{"formula": "tetragonal GeP (110) surface", "case": "12.5 Å film", "xc": "r2SCAN+D3(BJ)", "remark": "doubtful", "work function [eV]": 4.50}
{"formula": "N4Nb2VZr", "sg": "Imm2, no. 44", "xc": "PBEsol", "computed band gap [eV]": 0.00}
{"formula": "roquesite (CuInS2)", "case": "W_In center, 1 in 10", "xc": "r2SCAN+rVV10", "net spin moment of the cell [μB]": 1.074, "largest spin moment on one atom [μB]": 0.598}
{"formula": "CaO2Zn", "sg": "Pnma, no. 62", "xc": "TM", "mean electron effective mass [electron masses]": 0.33}
{"formula": "La3ScTe6Y2", "sg": "C2/m, no. 12", "case": "Sc_La^0 center (site 1 of 2), 36-atom cell, from the pure elements", "xc": "r2SCAN", "formation energy [eV]": 1.52}
{"formula": "O2Si", "sg": "P1, no. 1", "case": "Sn_Si center (site 1 of 4), 1 in 16", "xc": "LDA", "remark": "doubtful: it includes the strain energy of another functional's geometry", "substitution energy [eV]": 5.13}
{"formula": "As2CsNaPt", "sg": "Cmcm, no. 63", "xc": "AM05", "mean electron effective mass [electron masses]": 0.42}
{"formula": "AgMnPt2", "sg": "P2/m, no. 10", "xc": "HSE06", "density of states within about 0.4 eV of the Fermi level [states/eV per atom]": 0.322, "largest spin moment on one atom [μB]": 4.386}
{"formula": "Rb2KCu3AsP", "sg": "R3m", "xc": "HSE06", "bulk modulus [GPa]": 22}
{"formula": "Ag2S2Sr (0001) surface", "sg": "P-3m1, no. 164", "case": "6.9 Å film", "xc": "HLE17", "computed band gap [eV]": 2.07}
{"formula": "CsRbTl2I4", "sg": "P2/m", "xc": "HISS", "computed widest gap near the Fermi level [eV]": 3.953, "computed gap between filled and empty levels [eV]": 3.953}
{"formula": "Ba3In2Pd7 (100) surface", "sg": "C2/m, no. 12", "case": "14.0 Å film", "xc": "r2SCAN", "density of states within about 0.2 eV of the Fermi level [states/eV per atom]": 0.476}